Computed values

ZrCo5B2 in Immm, No. 71; DFT-r2SCAN; hyperbolic bandwidth: 0.00 eV; interband ε_2 averaged over 800–2500 nm: 52
BaYMg2 in P4/mmm; DFT-r2SCAN; average Bader volume per Ba atom: 34.9 Å³; average Bader volume per Y atom: 26.6 Å³; average Bader volume per Mg atom: 36.9 Å³
Ca2Ni2GaC in Immm; DFT-r2SCAN; average Bader volume per Ca atom: 14.3 Å³; average Bader volume per Ni atom: 19.6 Å³; average Bader volume per Ga atom: 23.0 Å³; average Bader volume per C atom: 16.0 Å³
CuGaAl4Se8 in P-42m, No. 111; DFT-HSE06; calculated band-gap energy: 2.02 eV